Computed values

Ir7W (space group No. 225)
functional: r²SCAN
shear modulus G: 243 GPa
modulus of elasticity: 600 GPa

Mo7ZrBa24O48 (space group No. 1)
functional: r²SCAN
shear modulus G: 37 GPa
modulus of elasticity: 99 GPa

Bi3Ni (space group No. 204)
functional: r2SCAN+rVV10
shear modulus G: 28 GPa
modulus of elasticity: 75 GPa

BiNi2Tb5 (space group No. 140)
functional: r²SCAN
shear modulus G: 21 GPa
modulus of elasticity: 57 GPa

alpha-SnSe (space group Pnma)
functional: r2SCAN+rVV10
shear modulus G: 19 GPa
modulus of elasticity: 48 GPa
experimental value: shear modulus 16 GPa (α), Young's modulus 39 GPa (α)

Pd5SiSb (space group P4/mmm)
functional: r²SCAN
shear modulus G: 52 GPa
modulus of elasticity: 142 GPa

TiHf3C4 (space group No. 221)
functional: r²SCAN
shear modulus G: 191 GPa
modulus of elasticity: 455 GPa

BiYO3 (space group No. 161)
functional: r²SCAN
shear modulus G: 27 GPa
modulus of elasticity: 68 GPa

CdBaS2 (space group No. 62)
functional: r2SCAN+rVV10
shear modulus G: 23 GPa
modulus of elasticity: 60 GPa

CdZr6N4 (space group Cmcm)
functional: r²SCAN
shear modulus G: 100 GPa
modulus of elasticity: 254 GPa

W13Ta3 (space group No. 221)
functional: r²SCAN
shear modulus G: 141 GPa
modulus of elasticity: 365 GPa

2H-BaCoO3 (space group P63/mmc)
functional: r2SCAN+rVV10
shear modulus G: 39 GPa
modulus of elasticity: 104 GPa

Ni2BaSb2 (space group No. 12)
functional: r²SCAN
shear modulus G: 25 GPa
modulus of elasticity: 66 GPa

Zr4ScN4 (space group No. 87)
functional: r²SCAN
shear modulus G: 129 GPa
modulus of elasticity: 320 GPa

Ga2AuCuO4 (space group No. 187)
functional: r²SCAN
shear modulus G: 63 GPa
modulus of elasticity: 169 GPa

PbZnSb2 (space group No. 122)
functional: r2SCAN+rVV10
shear modulus G: 21 GPa
modulus of elasticity: 54 GPa

dehydroxylated pyrophyllite (Al2Si4O11)
functional: r2SCAN+D4
shear modulus G: 37 GPa
modulus of elasticity: 90 GPa

Bi4Ag4Ba3 (space group No. 71)
functional: r2SCAN+rVV10
shear modulus G: 27 GPa
modulus of elasticity: 69 GPa

LaSm3Fe4O12 (space group Pm)
functional: r2SCAN+U
shear modulus G: 86 GPa
modulus of elasticity: 224 GPa

AgDySb2 (space group No. 129)
functional: r2SCAN+rVV10
shear modulus G: 35 GPa
modulus of elasticity: 91 GPa

GaIrEr (space group No. 62)
functional: r²SCAN
shear modulus G: 38 GPa
modulus of elasticity: 103 GPa

CrZr31N32 (space group Pm-3m)
functional: PBEsol
shear modulus G: 159 GPa
modulus of elasticity: 399 GPa

Zn3Y2 (space group No. 63)
functional: r²SCAN
shear modulus G: 39 GPa
modulus of elasticity: 97 GPa

Mn3Zn2O8 (space group No. 212)
functional: r²SCAN
shear modulus G: 60 GPa
modulus of elasticity: 161 GPa